When HoErGeBr2 [P3m1, no. 156] is calculated with r²SCAN+rVV10, the effective mass of holes in the a–b plane is 0.70 m₀ and the hole effective mass along c is 17 m₀.
We ran r2SCAN on Nb3B2S [P63/mmc] and found that its ρλ along the worst axis is 15.6 ×10⁻¹⁶ Ω m².